Calculated properties

Compound & Case & Method & Remark & Harmonic frequency [cm⁻¹] \\
\hline
a-SiO$_{2}$ (4.1 OH/nm²) & band of the Si-O stretch of OH bonded to Si (mixed with the bend of OH bonded to Si; the highest in wavenumber of 3 such; one mode per cell) at the reacting site after the step O-SiHCl2* + H2O → O-SiHCl(OH)* + HCl (earlier: SiHCl3 binds at O-H and loses Cl as HCl), cell covering 1.5 square nanometres & DFT-PBEsol & such values missed their lab check in r2SCAN+rVV10; one small patch, and a learned potential made the glass; the product may have lower forms & 1031 \\